Computed values

Compound; Symmetry; System; Theory; Remark; Result
Y(NH2)3; R-3; -; HSE06; -; calculated least direct gap 4.81 eV
Al6Co8NaSb2; P4/mmm, #123; -; r²SCAN; -; "mean surface energy of the equilibrium shape 0.66 J/m²; share of the equilibrium shape on its main form of face 75 %; flatness of the equilibrium shape 5.9; elongation of the equilibrium shape 1"
Mo7BiGdCa7Sr8Ba8O48; P1, #1; -; r²SCAN; the magnetic order is undecided; "largest atomic moment 6.83 μB; magnetisation 0.07 T; lead of parallel spins over the best other order 0.0 meV per magnetic atom"
Ba2Ge3Si; Pnma, #62; -; r2SCAN+rVV10; -; "density 4.85 g/cm³; energy above competing phases 6 meV/atom; cohesive energy 4.17 eV/atom"
Cu3Ni9Ge4Si2(11-22) surface; P-62m, #189; NSP calculation; r²SCAN; -; surface energy 1.38 J/m2
Re4Mo2V3N8; Pmn21, #31; -; r²SCAN; -; formation energy -0.62 eV/atom
Sc13N15; P4/nmm, #129; -; r²SCAN; -; calculated band gap 0.31 eV
Fe3V3Si2; R32, #155; -; r²SCAN; -; volume 11.9 Å³/atom
Mn2Bi3SbSeS7; P21/m, #11; -; r2SCAN+rVV10; -; "shear modulus 21 GPa; Young's modulus 55 GPa"
RuSbAs(100) surface; P21/c, #14; -; RPBE; -; adsorption energy of H by RPBE -0.12 eV
Cd3Te2Cl2; C2/c, #15; -; r2SCAN+rVV10; -; magnetic moment 0.00 μB/atom
Al4Be15O21; P31m, #157; -; HSE06; -; calculated band gap 8.76 eV
K2Pt8P; Amm2; -; r²SCAN; -; "shear modulus 55 GPa; Young's modulus 147 GPa"
CeNi4Si; Cmmm; -; r²SCAN; -; bulk modulus 169 GPa
Tl4TiO4; P42/n; -; r2SCAN+rVV10; -; volume 21.0 Å³/atom
Cu2CaGeS4; I-42m, #121; -; r2SCANh; -; formation energy -0.91 eV/atom